Li8TaNb7O24 in R3 by DFT (r2SCAN) (remark: signs depend on the cell's orientation) -> piezo coefficient d11 0.2 pC/N, piezo coefficient d14 0.1 pC/N, piezo coefficient d15 -63.6 pC/N, piezo coefficient d22 20.3 pC/N, piezo coefficient d31 0.5 pC/N, piezo coefficient d33 -7.3 pC/N
Mg5TeSe4 in P3m1 by r2SCAN+rVV10 and r2SCAN (remark: signs depend on the cell's orientation) -> piezo coefficient d15 10.6 pC/N, piezo coefficient d22 -1.0 pC/N, piezo coefficient d31 5.1 pC/N, piezo coefficient d33 -11.3 pC/N
Cu2ZnZrS4 in I-42m by DFT (r2SCAN) (remark: signs depend on the cell's orientation) -> piezo coefficient d14 6.1 pC/N, piezo coefficient d36 5.0 pC/N
PtTiO4 in I4_1md by DFT (r2SCAN) (remark: signs depend on the cell's orientation) -> piezo coefficient d15 2.8 pC/N, piezo coefficient d31 0.2 pC/N, piezo coefficient d33 -1.3 pC/N
Sr2Al2GeO7 in P2_1 by DFT (r2SCAN) (remark: signs depend on the cell's orientation) -> piezo coefficient d34 -0.1 pC/N, piezo coefficient d36 7.1 pC/N
AgCuAl2Te4 in I-42m by r2SCAN+rVV10 and r2SCAN (remark: signs depend on the cell's orientation) -> piezo coefficient d14 0.7 pC/N, piezo coefficient d36 -0.2 pC/N
CuAsO2 in C2 by DFT (r2SCAN) (remark: signs depend on the cell's orientation) -> piezo coefficient d14 -0.2 pC/N, piezo coefficient d16 -0.6 pC/N, piezo coefficient d21 6.1 pC/N, piezo coefficient d22 8.2 pC/N, piezo coefficient d23 -0.8 pC/N, piezo coefficient d25 2.6 pC/N
Cu3TaTe3Se in R3m by r2SCAN+rVV10 and r2SCAN (remark: signs depend on the cell's orientation) -> piezo coefficient d15 3.2 pC/N, piezo coefficient d22 1.2 pC/N, piezo coefficient d31 0.8 pC/N, piezo coefficient d33 -3.2 pC/N
HIO3 in P212121 by r2SCAN+rVV10 and r2SCAN (remark: signs depend on the cell's orientation) -> piezo coefficient d14 -25.4 pC/N, piezo coefficient d25 -19.9 pC/N, piezo coefficient d36 -33.6 pC/N
Cu2Ga2Se3S in C2 by DFT (r2SCAN) (remark: signs depend on the cell's orientation) -> piezo coefficient d34 0.4 pC/N, piezo coefficient d36 -0.1 pC/N
CaBi2TiO6 in R3 by DFT (r2SCAN) (remark: signs depend on the cell's orientation) -> piezo coefficient d11 -39.1 pC/N, piezo coefficient d14 -135 pC/N, piezo coefficient d15 -144 pC/N, piezo coefficient d22 -121 pC/N, piezo coefficient d31 -5.1 pC/N, piezo coefficient d33 -23.8 pC/N
Sc3AlO6 in Cmc2_1 by DFT (r2SCAN) (remark: signs depend on the cell's orientation) -> piezo coefficient d15 6.7 pC/N, piezo coefficient d24 7.6 pC/N, piezo coefficient d31 -0.5 pC/N, piezo coefficient d32 -1.6 pC/N, piezo coefficient d33 2.0 pC/N
wurtz-kesterite Li2ZnSnS4 by DFT (r2SCAN) (remark: signs depend on the cell's orientation) -> piezo coefficient d31 -0.4 pC/N, piezo coefficient d32 0.4 pC/N, piezo coefficient d33 -0.1 pC/N, piezo coefficient d35 6.0 pC/N
α-germanium(II) telluride in R3m by r2SCAN+rVV10 and r2SCAN (remark: signs depend on the cell's orientation) -> piezo coefficient d15 130 pC/N, piezo coefficient d22 -42.1 pC/N, piezo coefficient d31 -10.9 pC/N, piezo coefficient d33 52.4 pC/N [experimental value: GeTe (R3m): piezoelectric coefficient d33 4.4 pC/N (film, effective value from converse effect, local tip measurement, switching spectroscopy PFM)]
W2SeS3 in Pm by r2SCAN+rVV10 and r2SCAN (remark: signs depend on the cell's orientation) -> piezo coefficient d31 0.0 pC/N, piezo coefficient d32 0.0 pC/N, piezo coefficient d33 -1.1 pC/N, piezo coefficient d35 -0.1 pC/N
SbBO3 in Cc by r2SCAN+rVV10 and r2SCAN (remark: signs depend on the cell's orientation) -> piezo coefficient d11 3.3 pC/N, piezo coefficient d12 1.5 pC/N, piezo coefficient d13 0.3 pC/N, piezo coefficient d15 -13.5 pC/N, piezo coefficient d24 -24.6 pC/N, piezo coefficient d26 14.6 pC/N